First-principles data

rhombohedral Pd3BH [R3c] by r²SCAN → Allen–Dynes logarithmic average frequency 15.7 meV, clean-limit London penetration depth (r2SCAN) 45 nm, ξ_clean (r²SCAN) 1382 nm, λ⟨ω²⟩ (r2SCAN) 821 meV²
orthorhombic nickel silicide (Ni5Si3) [Amm2], (111) surface plane, no spin by r²SCAN → specific surface energy 1.2 J/m²
orthorhombic BeSiP2 [Pna21] by r²SCAN → mass density 2.46 g/cm^3, energy above the convex hull of competing phases -150 meV per atom, atomisation energy per atom 4.26 eV atom⁻¹
GdLu3O6 [Ia-3] by r²SCAN (remark: the magnetic order is undecided) → magnetic moment 0.7 μB/atom
orthorhombic barium copper oxide (BaCu2O4) [Cmmm] by r2SCAN+rVV10 → B0 73 GPa
Ca4MgS5 [I4/mmm] by r2SCANh → calculated electronic band gap 3.4 eV
Zr2GeO6 [Pbcn] by r2SCAN, without spin-orbit coupling, at 300 K → DOS effective mass of electrons mde 3.57 m0, hole density-of-states effective mass 3.42 m0
rhombohedral francium rubidium selenide (Fr2Rb2Se) [R-3m] by r²SCAN → average volume per atom 70 Å3/atom
rhombohedral gold iridium sulfide (AuIrS2) [R-3m] by HSE → calculated minimum direct band gap 2.56 eV, mass density 9.80 g/cm^3
tetragonal copper mercury gallium telluride (CuHg2GaTe4) [I-4], (102) surface plane by r2SCAN+rVV10 → specific surface energy 0.4 J/m²
CsInSb2As2 [C2] by r²SCAN → magnetic moment 0.0 μB/atom
NaNpO4 [C2/m] by r2SCAN+U → magnetic moment 0.0 μB/atom